Calculated properties

compound  theory  remark  result
Pm-3m Sr3SnO(110) on P42/mnm RuO2(110), fit 3  r²SCAN+rVV10  -  work of separation per unit area 1.92 J/m2; shortest nearest-neighbor distance across the interface 2.29 Å; contact potential difference (CPD) -3.57 eV
Pmmn CuTe(001) on I-42m Cu2CdSnS4(001)  r²SCAN+rVV10  this method failed a lab check: work of separation  work of separation per unit area 0.280 J/m2
P4/nmm BiOI(001) on F-43m BP(100)  r²SCAN+rVV10  -  work of separation per unit area 0.212 J/m2
Cmcm InPO4(011) on Fm-3m PbTe(100)  r²SCAN+rVV10  -  work of separation per unit area 0.461 J/m2; shortest nearest-neighbor distance across the interface 2.45 Å; interfacial dipole energy 1.00 eV
Pm-3m Ni3Si(100) on Pm-3m ScPt3(100), fit 3  r²SCAN+rVV10  -  work of separation per unit area 4.26 J/m2; shortest nearest-neighbor distance across the interface 2.42 Å; contact potential difference (CPD) 0.336 eV
Fm-3m BaF2(110) on P-4m2 Si3Ge(112) [diamond structure (110)]  r²SCAN+rVV10  -  work of separation per unit area 0.664 J/m2; shortest nearest-neighbor distance across the interface 1.68 Å; interfacial dipole energy -2.76 eV
I4/mmm MoSi2(101) on R-3c AlF3(0001)  r²SCAN+rVV10  this method failed a lab check: work of separation  work of separation per unit area 0.554 J/m2
Cmcm TiSi2(010) on P63/mmc Ti2AlC(0001)  r²SCAN+rVV10  -  work of separation per unit area 4.68 J/m2; shortest nearest-neighbor distance across the interface 2.52 Å; contact potential difference (CPD) 0.464 eV